LDA (VWN) predicts that the (001) surface of TaSi (space group P213) (5.0 Å film) has a D(E) averaged from about 0.2 eV below to about 0.2 eV above E_F of 0.669 states/eV per atom.

PET-OMat-S (machine-learned potential) gives neutral La on the Y site (La(Y)) in LaY2Ga6 (space group P-31m, No. 162) (pure-element reservoirs, 27-atom supercell) a formation energy of -0.09 eV.

r2SCAN meta-GGA gives In2Al (space group Fddd, No. 70) a volume per atom of 23.4 Å³ per atom.

v2-sregTM gives Ba5LaO6 (space group C2/m, No. 12) a D(E) averaged from about 0.4 eV below to about 0.4 eV above E_F of 0.198 states/eV per atom.

PET-OMat-S (machine-learned potential) predicts that Cu replacing Zn (Cu(Zn)) in AgZn2Ga (space group P4/mmm, No. 123) (site fraction 1/16) has a substitution energy of -0.03 eV.

r2SCAN meta-GGA gives Ca4Bi4O8IBr3 (space group Cm, No. 8) an orientationally averaged effective hole mass (harmonic average) of 1.747 mₑ.

optB88-vdW gives HgZn2O3(010) surface (space group Fdd2, No. 43) (15.3 Å thick film) (remark: doubtful: it includes the strain energy of another functional's geometry) a specific surface energy of 1.19 J m⁻².

DFT (PBEsol) predicts that NiAgSe3 (space group C2/m, No. 12) has a formation energy of -0.17 eV per atom.

r2SCAN meta-GGA predicts that In4GaP5(100) surface (space group I-4m2, No. 119) (4.1 Å thick film) has a specific surface energy of 0.60 J m⁻².

r2SCAN+SOC predicts that neutral S on the W site (S(W)) in K3WS4 (space group I-43m, No. 217) (pure-element reservoirs, 32-atom supercell) has a formation energy of 3.02 eV.

HSE06 hybrid DFT predicts that the (110) facet of aluminium nitride (AlN) (space group P4_2/mnm, No. 136) (9.4 Å thick film) has an average nearest-neighbor distance of 1.809 angstrom, a slab thickness between the outermost nuclei of 7.173 angstrom and a shortest interatomic distance of 1.727 angstrom.

M06-SX predicts that a neutral S vacancy (V(S)) in GaSI (space group Pmn2_1, No. 31) (supercell size: 36 atoms) has a theoretical energy of the lowest unoccupied state relative to the highest occupied state of 0.962 eV.

r2SCAN meta-GGA gives the (110) surface of MgHfNiZn (space group F-43m) (11.1 Å film) an average nearest-neighbor distance of 2.637 angstrom, a slab thickness between the outermost nuclei of 9.136 angstrom and a shortest interatomic distance of 2.513 angstrom.

mBEEF gives Cu2GeSSe2 (space group Imm2) a theoretical energy band gap of 0.00 eV.

PET-OMat-S (machine-learned potential) gives Ga replacing B (Ga(B)) in Mn2Co21B6 (space group Fm-3m, No. 225) (site fraction 1/6) a substitution energy of 2.60 eV.

r2SCAN meta-GGA gives Cd2Hg4Se5S (space group P1) a theoretical density of 6.981 g/cm3, an average nearest-neighbor distance of 2.622 angstrom, a length of lattice vector a of 7.507 angstrom, a b-axis length of 7.508 angstrom, a c-axis lattice parameter of 7.519 angstrom and a mean Se–neighbor distance (4 nearest neighbors) of 2.671 angstrom.